Task: estimate the PBEsol+D3(BJ) result for a substitutional selenium impurity at the bromine site (Se_Br) in Cs2PbGeBr6 in Fm-3m, cubic (16.7% Se substitution).
Answer: calculated electronic gap between occupied and empty levels 0.000 eV

Task: estimate the DFT-PBEsol result for a neutral missing magnesium atom (v_Mg) in Mg2GeSi2O8 in C2/m, monoclinic (supercell size: 26 atoms).
Answer: calculated electronic gap between occupied and empty levels 0.000 eV

Task: estimate the DFT-HSE06 result for In substituting for Cu (site 1 of 2) in Cu3Nb2O8 in P-1 (1 in 6) (remark: not the ground state).
Answer: calculated electronic gap between occupied and empty levels 0.388 eV, total magnetic moment per cell 4 μB and maximum atom-resolved spin moment 0.765 μB

Q: What does DFT (LDA) give for a substitutional germanium impurity at the antimony site (Ge_Sb) (site 2 of 2) in In3AlAs2Sb2 in P3m1, trigonal (1/8 substitution)?
A: The calculated electronic gap between occupied and empty levels is 0.000 eV.

Q: What does SG4 give for zinc-blende mercury sulfide?
A: The calculated electronic gap between occupied and empty levels is 0.000 eV.

Task: estimate the MS1 result for a neutral antimony-on-arsenic antisite defect (Sb_As) (next to 3 Ga and 1 In) in InGa3As3Sb in Pm, monoclinic (supercell size: 32 atoms).
Answer: calculated electronic gap between occupied and empty levels 0.000 eV

Task: estimate the DFT-HSE06 result for a substitutional sodium impurity at the tungsten site (Na_W) in hexagonal tungsten disilicide in P6222, hexagonal (1/9 substitution).
Answer: calculated electronic gap between occupied and empty levels 0.000 eV

Q: What does DFT-PBEsol give for a substitutional phosphorus impurity at the selenium site (P_Se) (next to 2 Sc and 1 Ti) in Sc3In3TiSe8 in R-3m, rhombohedral (12.5% P substitution)?
A: The calculated electronic gap between occupied and empty levels is 0.000 eV.

Q: What does optB88-vdW give for a substitutional cadmium impurity at the silver site (Cd_Ag) (9-fold site) in α-magnesium silver antimonide (1/8 substitution)?
A: The calculated electronic gap between occupied and empty levels is 0.000 eV.

Q: What does PBEsol+D3(BJ) give for a substitutional tin impurity at the selenium site (Sn_Se) (site 1 of 3) in wurtz-stannite MgCu2SiSe4 (12.5% Sn substitution)?
A: The calculated electronic gap between occupied and empty levels is 0.000 eV.

Task: estimate the vdW-DF3-opt2 result for Bi substituting for Cd in CdHg2ZnS4 in P3m1 (1 in 4).
Answer: calculated electronic gap between occupied and empty levels 0.000 eV

Q: What does DFT-PBEsol give for In3BN4 in P63mc, hexagonal?
A: The calculated electronic gap between occupied and empty levels is 0.139 eV.